DFT results

| Crystal | Symmetry | Case | Theory | Remark | Highest Γ-point phonon frequency [1/cm] |
|---|---|---|---|---|---|
| KAgZn3O4 | Cm | +2.4% biaxial (010) strain at constant perpendicular cell length | r²SCAN | without LO-TO splitting | 565 |
| kesterite MgCu2SnSe4 | - | shear strain of +3% between the [110] and [001] directions | SevenNet-0 (machine-learned potential) | without LO-TO splitting | 256 |
| Rb2LiBi | Cmcm | +2% biaxial (001) strain at constant perpendicular cell length | PET-OMat-S (machine-learned potential) | without LO-TO splitting | 379 |
| Ti4MoWC4 | Pm | (001) in-plane biaxial strain of +1.5% | r²SCAN | without LO-TO splitting | 690 |
| Rb2H2S | C2/c | constrained to the K2H2S lattice | PBEsol | without LO-TO splitting | 3961 |
| Cs2Sn2Cl5I | Amm2 | (001) in-plane biaxial strain of +1% | HSE06 | without LO-TO splitting | 263 |
| Mg2HgZn2Te5 | R3m | shear strain of +4.5% between the [0001] and [11-20] directions | r²SCAN | without LO-TO splitting | 283 |
| BaPdAs | P-6m2 | - | HSE06 | without LO-TO splitting | 203 |
| AuGaSTe | I212121 | on the lattice of AgGaSTe | PBEsol | without LO-TO splitting | 297 |
| La4NiPt3Si4 | C2 | under 1.5 GPa pressure | MACE-MPA-0 (machine-learned potential) | without LO-TO splitting | 304 |
| half-Heusler ZrPtSn | - | -3% uniaxial strain parallel to [001] | r²SCAN | without LO-TO splitting | 210 |
| In2SnSTe2 | P3m1 | - | PET-MAD-S 1.6 (machine-learned potential) | without LO-TO splitting | 148 |
| Ba4AsSe2Br | P2/m | - | r²SCAN | without LO-TO splitting | 142 |
| HfPtGe | P-62m | - | PBEsol | without LO-TO splitting | 250 |
| V6PdSi | Pm-3 | - | PET-OMAD-S (machine-learned potential) | without LO-TO splitting | 339 |
| FeNi3Al4 | P4/mmm | +2.4% biaxial strain in the (100) plane, other dimensions held | PBEsol | without LO-TO splitting | 338 |
| SnGe | Pmna | -1% uniaxial strain parallel to [010] | PBEsol | without LO-TO splitting | 261 |
| Al2S3 | C2/m | -3% biaxial strain in the (001) plane | vdW-DF | without LO-TO splitting | 545 |
| AuPdSn | P4/nmm | - | PBEsol | without LO-TO splitting | 172 |
| KHI2 | I4/mcm | - | r²SCAN | without LO-TO splitting | 753 |
| Sr2SbBr | R-3m | - | r²SCAN | without LO-TO splitting | 139 |
| Ba2SrAs2 | P-3m1 | (0001) in-plane biaxial strain of +1.5% | HSE06 | without LO-TO splitting | 135 |
| SrZn2O3 | Cmmm | - | CHGNet 0.3.0 (machine-learned potential) | without LO-TO splitting | 554 |
| CsRbKP | F-43m | - | PET-MAD-S 1.6+D3(BJ) (machine-learned potential) | without LO-TO splitting | 129 |